Sn substituting for Ru at the Σ3 (112)[1-10] symmetric tilt grain boundary in CsCl-type RuAl, 1.15 solute atoms per nm²
functional: PBEsol
remark: not checked against measurements
segregation energy from the same sort of site in bulk RuAl (negative if bound) (most stable site): -0.67 eV